Computed values

Compound & Space group & Case & Method & Remark & Result & observed \\
\hline
orthorhombic ordered Hf0.5Zr0.5TaSi2 & Pmm2 & under biaxial strain of +2% in the (001) plane & DFT (r2SCAN) & - & first-shell Hf bond distance (max.) 3.102 Å; strain perpendicular to the (001) plane -2.395 % & - \\
MgZnTe2 & P3m1 & +1% biaxial strain in the (0001) plane & DFT (PBE) & - & cell volume per atom 32.4 A^3/atom & - \\
alpha-Si3N4 & P31c & [11-20] axis strained uniaxially by -1.6% & GFN1-xTB (tight binding) & - & total energy per atom referenced to zero strain 2.218 meV per atom; σ_uniaxial (tensile > 0) -3.863 GPa & - \\
trigonal ordered Cd0.5Zn0.5Se & P3m1 & at 6 GPa & DFT (PBEsol) & - & lattice parameter along the a axis 3.990 Å; lattice constant c 6.683 Å; ρ 6.051 g/cm3; mean nearest-neighbour (NN) spacing 2.423 Å; shortest Se nearest-neighbour distance 2.373 Å; first-shell Se bond distance (max.) 2.543 Å & - \\
trigonal Hf2ZrNb3N6 & P3m1 & under biaxial strain of -1% in the (0001) plane & DFT-LDA & - & theoretical band-gap energy 0.00 eV & - \\
orthorhombic Fe2CoNiB2 & Pma2 & - & PET-OMat-S (machine-learned potential) & - & cell volume per atom 8.9 A^3/atom & - \\
tetragonal In2NiF4 & I4/mmm & - & DFT (r2SCAN) & not the ground state & largest on-site spin moment 1.718 Bohr magnetons & - \\
tetragonal HfSnSi2O8 & I-4m2 & - & DFT (PBEsol) & - & me* 0.42 m0 & - \\
cubic In4Sb3N & P-43m & - & DFT (r2SCAN) & - & theoretical band-gap energy 0.00 eV & - \\
trigonal ordered Sn0.125Si0.875 & P3m1 & - & PET-OMat-S (machine-learned potential) & - & formation energy per atom 0.09 eV per atom & - \\
cubic Cs2SnI6 & Fm-3m & under biaxial strain of -1% in the (001) plane & PET-MAD-S 1.6+D3(BJ) (machine-learned potential) & - & wavenumber of the lowest-lying optical phonon at the Brillouin zone centre (negative if imaginary) 11.71 1/cm & - \\
SnPtS4 & C2/m & +3% biaxial strain in the (001) plane & PBE+D3(BJ) & without LO-TO splitting & highest phonon wavenumber at q = 0 (without LO–TO splitting) 328 1/cm & - \\
rhombohedral InAlSe3 & R-3c & at 2 GPa & DFT (PBE) & - & theoretical band-gap energy 0.00 eV & - \\
2H-Ge & - & - & DFT (PBEsol) & - & Hill shear modulus 47.15 GPa; Young's modulus (Voigt–Reuss–Hill average) 114.1 GPa; elastic stiffness constant C11 135.4 GPa; elastic stiffness constant C12 36.52 GPa; elastic stiffness constant C13 23.56 GPa; elastic stiffness constant C33 153.0 GPa & Ge (Fd-3m): shear modulus = 54.5 GPa (isotropic aggregate from single-crystal elastic data), Young's modulus = 138 GPa \\
monoclinic PtPdGeSi & Pm & - & DFT (r2SCAN) & - & density of states N(E) averaged over approximately EF ± 0.4 eV 0.244 states/eV per atom & - \\
alpha-quartz SiO2 & P3221 & under biaxial strain of -2% in the (0001) plane & PET-OMAD-S+D3(BJ) (machine-learned potential) & - & total energy per atom referenced to zero strain 2.623 meV per atom; direction-averaged in-plane stress σip (positive for tension) -1.781 GPa & - \\